DFT results

When B5N2P2As in I-4m2 (at 2.5 GPa) is calculated with GGA-PBEsol, the atomic volume is 9.4 Å3/atom.
We ran GGA-PBEsol on Sr3Sc2O6 in #139 ((001) plane strained biaxially by +1.2%) and found that its atomic volume is 15.0 Å3/atom.
We ran DFT-LDA on SnPbSi4C2Ge4 in #8 and found that its atomic volume is 19.0 Å3/atom.
When AuPN2 in #122 is calculated with BLYP, the atomic volume is 12.1 Å3/atom.